baddeleyite (ZrO2), N–vacancy defect pair (N_O–Vac_O), charge 0, spin 1/2, on the O site with 4 Zr at a mean 2.21 Å and the O site with 3 Zr at a mean 2.09 Å, about C1 symmetry, nucleus: Zr with 5 O at 2.09 to 2.18 Å and 1 N at 2.12 Å, 4.14 Å from the atom with the most spin by DD-PBE0 on HSE06 geometries (remark: hardly checked against measurements for such a metal; the orbital term is left out, and may be large; the isotropic part lacks core polarization) → Zr-91 spin-dipolar hyperfine constant A_dip (A∥ = A_iso + 2A_dip) -7.10 MHz
clean W(110), tetraisopropoxohafnium adsorbed on a full inhibitor layer of butanethiol (bound by BuSH → C4H9* + S* + ½ H2; 2.7 per nm²), 1.48 nm² surface unit cell by transition-state theory on rev-vdW-DF2//r2SCAN+rVV10 (remark: not checked against measurements; its electronic state is in doubt; with estimated vibrations) → Arrhenius parameter Ea of molecular desorption at 250 °C 0.80 eV, base-10 logarithm of the rate constant for desorption of the intact molecule in s⁻¹ at 150 °C 10.3, base-10 logarithm of the rate constant for desorption of the intact molecule in s⁻¹ at 250 °C 12.2
Pca2_1 HfO2 (001) slab in vacuum (6 cation layers), c-axis polarization, per 26 Å² cell: 1 extra OH⁻ on the positive side, 1 extra H⁺ on the negative side by LDA on r2SCAN+rVV10 geometries (remark: not checked against measurements; rough, as the bare film leaves this phase) → adsorption energy ΔE_ads of H2O on the bare slab, normalized per pair of surface charges added (negative if stabilizing) -1.454 eV
bare Mo(110) versus amorphous Si3N4 with 4.3 NH2 and 4.3 NH per nm², initial uptake of bis(cyclopentadienyl)dihydridomolybdenum with no inhibitor, at 10 Pa precursor by transition-state theory on rev-vdW-DF2//r2SCAN+rVV10 (no better than guessing on published processes) (remark: this method missed its lab check on sticking probabilities; first steps on ideal surfaces, not a film's selectivity; one patch of a glass that a learned potential made; the slab has a lower form; this approach missed its lab check on selectivity; uptake on Mo(110) may be too high) → log10[uptake rate on Mo(110) / uptake rate on Si3N4] at 150 °C 21.3, log10[uptake rate on Mo(110) / uptake rate on Si3N4] at 250 °C 18.3, log10[uptake rate on Mo(110) / uptake rate on Si3N4] at 350 °C 16.2
V_O near the m-ZrO2(001)/a-SiO2 interface, 0.7 Å into the monoclinic ZrO2 from interface 1, total charge +1, reaction: H in the O vacancy → the vacancy + H on a nearby anion by HISS (remark: one path at one site in one model; not checked against measurements) → forward energy barrier 2.87 eV, activation energy of the reverse reaction 0.09 eV, reaction energy, ΔE 2.77 eV
MnP-type RuP by r2SCAN+rVV10//rev-vdW-DF2 (remark: not checked against measurements; has imaginary modes) → harmonic Gibbs free energy of formation at 200 °C from solid Ru and black phosphorus -0.651 eV atom⁻¹, harmonic Gibbs free energy of formation at 300 °C from solid Ru and black phosphorus -0.654 eV atom⁻¹, harmonic Gibbs free energy of formation at 400 °C from solid Ru and black phosphorus -0.656 eV atom⁻¹
MoF6 + CH3OH → Mo(CH3O)F5 + HF (gas-phase protonolysis) by r2SCAN-D4//ωB97X-D3(BJ) (remark: the same calculation in ωB97M-V missed its lab check on transition metals' reaction enthalpies) → enthalpy change from reactants to products at 298 K -29.4 kJ mol⁻¹
amorphous phase of InGaZnO4 (3 K/ps quench), O atom (neighbours Ga at 1.88 Å (which has 4 O), Ga at 2.03 Å (5 O), In at 2.12 Å (5 O); 2.09 Å from the defect) at an O vacancy (charge +2; the missing O was bonded to 1 In, 1 Ga and 2 Zn; nearest metals Ga at 1.9 Å, In at 2.1 Å, Zn at 2.5 Å, Zn at 2.5 Å and In at 3.7 Å) by LAK ΔSCF on r2SCAN geometries (remark: not checked against measurements; a learned potential made the glass; without the cell's charged background, about 0.2 eV higher per unit of positive charge) → oxygen 1s core-level binding energy minus its mean value in the film without defects 0.36 eV
zinc-blende CdS (F-43m), interstitial Cl by HSE06 hybrid DFT (remark: a lower state may be missing; this method missed its lab check) → (1+/1−) thermodynamic transition level above the valence band edge 1.34 eV, (1+/1−) thermodynamic transition level below the conduction band edge 0.77 eV
regular-density glassy SiO2 (structure created by bond switching), reaction Si-O + NH3 → Si-NH2 + H-O of one molecule with one Si-O bond, scission of one 1.64 Å bond chosen for its low-energy product, with 4 O around the attacked silicon and 2 Si subtending 143° at the leaving oxygen by PBE0-D3(BJ) on r2SCAN+rVV10 geometries (remark: not checked against measurements; the glass is a bond-switching model) → pre-reactive complex energy relative to the separated reactants (free molecule and empty glass) -0.41 eV
polar Pca2_1 ZrO2(001) slab between two RuAl(110) electrodes held at the same potential, 8 cation planes thick, CsCl-type RuAl strained to fit the film, abrupt single-domain model, polarization counted from cubic fluorite, at the interface that the polarization points away from by r2SCAN+rVV10 (remark: not checked against measurements) → N_contacts/A for O(film)–Al(electrode) 7.5 per nm², closest O(film)···Al(electrode) contact 1.83 Å, avg. contact length, film O to electrode Al 1.86 Å, N_contacts/A for O(film)–Ru(electrode) 11.3 per nm², closest O(film)···Ru(electrode) contact 2.15 Å, avg. contact length, film O to electrode Ru 2.22 Å
a-In–Ga–Zn–O with cation ratio In:Ga:Zn = 5:1:3, O atom (bonded to 3 In; 3.34 Å from the defect) at an O vacancy (charge 0; the missing O was bonded to 4 In; nearest metals In at 1.7 Å, In at 1.9 Å, In at 2.1 Å, In at 2.6 Å and Zn at 3.2 Å) by HSE06 on r2SCAN geometries (remark: such values missed their lab check; a learned potential made the glass; it may ionize in a larger cell) → NQCC C_Q for ¹⁷O 4.07 MHz
a-In–Ga–Zn–O with cation ratio In:Ga:Zn = 3:1:1, In atom (bonded to 5 O; 2.68 Å from the defect) at interstitial H (charge -1; as H on metal; nearest metals Zn at 1.7 Å, In at 1.9 Å, Zn at 2.3 Å, In at 2.7 Å and In at 3.3 Å) by r2SCAN meta-GGA (remark: such values missed their lab check, which had only other elements; a learned potential made the glass; usually not the lowest form at this charge; includes a lasting rearrangement of the glass) → nuclear quadrupole interaction constant C_Q(¹¹⁵In) 155 MHz, asymmetry parameter η of the electric field gradient tensor 0.81
clean Pt(111), one impact of a neutral 4 eV Xe atom, angle to normal: 45°, impact parameters: 0.92 Å and 1.05 Å (two top-layer Pt atoms), slab temperature: 0 K by r2SCAN molecular dynamics (remark: not checked against measurements; one trajectory, not a mean) → final number of broken substrate bonds 0.00
β-Si3N4 (P63/m), Au on Si's site, net spin 1 μB at charge 0 and 0 μB at charge -1 by r2SCAN meta-GGA (remark: the spin is unsure; such barriers missed their lab check, and real ones can be far lower) → Marcus hole-capture barrier, q = -1 0.04 eV
interstitial F in a stack of monoclinic HfO2(001) between Ti3AlC(001) electrodes, 2.0 Å from the electrode's outer plane at interface 1, 7.5×10¹³ per cm² by r2SCAN meta-GGA (remark: one site in one model; only its sign was checked against measurements) → ΔΦB,n (> 0 when the effective work function increases) 0.02 eV
gas-phase reaction Si(CH3)3(NHSi(CH3)3) + cyclo[NHSiH2NHSiH2] → Si(CH3)3(cyclo[NSiH2NHSiH2]) + Si(CH3)3(NH2), second reactant: a molecular model of a silazane ring of two Si; surface modeled: silicon nitride by ωB97X-D3(BJ) (remark: a structure keeps a stray imaginary mode) → molar reaction entropy ΔrS at T = 298 K and p = 1 bar 31.6 J/(mol K), ZPE contribution to the enthalpy of reaction -0.4 kJ mol⁻¹
Si2ON2 (Cmc21), Ga substitutional on Si by DD-RSH-CAM (remark: a further charge may be stable; a lower state may be missing; this method missed its lab check) → most positive thermodynamically stable charge state 1 e, minimum stable charge state -3 e
gas-phase dissociative electron attachment e⁻ + ZrMeCl2 → ZrCl2⁻ + CH3 by PBE0-D3(BJ)//ωB97X-D3(BJ) (remark: not checked against measurements) → thermochemical onset at 0 K 1.82 eV
zinc-blende SiGe (F-43m), vacancy of Si next to interstitial F, an ordered alloy, net spin 2 μB at charge -1 and 1 μB at charge -2 by HSE06 hybrid DFT (remark: the same atoms are lower as another defect; the spin is unsure; such values missed their lab check) → PL FWHM (0 K, hole capture, initial charge -2) 0.11 eV
third intermediate in the aqueous cleavage of the Si-C bond of SiF3-CH3 (a cluster model of a low-k organosilicate) by acid hydrolysis with H3O⁺, 3 further explicit waters, etchant at 1 mol/L, associative path; at this point: adduct by B3LYP-D4/C-PCM → r(Si–C_leaving) 1.847 Å, length of the new Si-O bond 2.019 Å, angle θ between the newly formed bond and the bond to the leaving group (LG) 87 deg
polar Pca2_1 Hf0.5Zr0.5O2(001) slab between two RuAl(110) electrodes held at the same potential, 8 cation planes thick, ordered alloy, CsCl-type RuAl strained to fit the film, abrupt single-domain model, polarization counted from cubic fluorite, at the interface that the polarization points toward by r2SCAN+rVV10 (remark: not checked against measurements; the film reconstructed here) → N_contacts/A for Zr(film)–Al(electrode) 6.3 per nm², closest Zr(film)···Al(electrode) contact 2.79 Å, avg. contact length, film Zr to electrode Al 3.04 Å, N_contacts/A for Hf(film)–Al(electrode) 6.3 per nm², closest Hf(film)···Al(electrode) contact 2.81 Å, avg. contact length, film Hf to electrode Al 3.18 Å
Si(100)(2×1)-H, one H atop each dimer atom, etch step (*Ge)(*Si)(*SiH)SiH + HCl(g) → (*Si)(*SiH)SiHCl + *GeH (HCl breaking the Si-Ge back bond; Ge in place of one of the site's Si neighbours), surface unit cell of 1.18 nm² by transition-state theory on rev-vdW-DF2//r2SCAN+rVV10 (remark: r2SCAN+rVV10 missed its lab check on barriers; a lower path may exist) → common logarithm of the reaction frequency per free site in s⁻¹ at 25 °C, gas supplied at 1 Torr -14.9, common logarithm of the reaction frequency per free site in s⁻¹ at 250 °C, gas supplied at 1 Torr -7.2, common logarithm of the reaction frequency per free site in s⁻¹ at 600 °C, gas supplied at 1 Torr -2.9, log10 of the unimolecular rate constant in s⁻¹ at 25 °C, adsorbed state to transition state -8.3, log10 of the unimolecular rate constant in s⁻¹ at 250 °C, adsorbed state to transition state 0.4
AlClI adsorbed on an aluminum-terminated γ-TiAl(110) slab by rev-vdW-DF2 → minimum adsorbate–surface Al–Ti distance 2.57 Å, shortest Al(adsorbate)–Al(surface) bond length 2.81 Å, minimum adsorbate–surface Cl–Al distance 2.57 Å, minimum adsorbate–surface I–Al distance 3.06 Å, intramolecular Al–Cl bond length of the adsorbed species 2.27 Å, intramolecular Al–I bond length of the adsorbed species 2.63 Å